Q: What does transition-state theory on r2SCAN+rVV10 give for the reaction AlMe2(OiPr) → AlC4H10O* + CH3* (AlMe2(OiPr) = isopropoxodimethylaluminium) at a full inhibitor layer of butanethiol (bound by BuSH → C4H9S* + ½ H2; 6.1 per nm²) on clean W(110) (1.48 nm² cell, gas at 10 Pa) (remark: not checked against measurements; from a constrained structure, not a true saddle; the inhibitors move aside, over an unknown barrier; the top may be a constrained point on the way into the layer; with estimated vibrations)?
A: The Arrhenius activation energy at 250 °C, relative to the adsorbed state is 3.18 eV, the lg(A/s⁻¹) for the forward reaction of the adsorbed reactant, T = 250 °C is 10.7, the common logarithm of the forward reaction rate coefficient (per second, from the adsorbed state) at 250 °C is -19.9 and the base-10 logarithm of the reactive sticking coefficient, 250 °C is -35.0.